Simulation summary

Q: What does r²SCAN give for V4W3Al in Im-3m?
A: The redness a* less yellowness b* is 4.7.

Task: estimate the r²SCAN+rVV10 result for Al2CS in P-3m1, no. 164.
Answer: volume 15.4 Å³ per atom

Task: estimate the r²SCAN result for chalcopyrite InAuSe2.
Answer: net moment 0.00 μB per atom

Task: estimate the r²SCAN result for BiYO4 in P2/c, no. 13.
Answer: energy of formation -2.21 eV per atom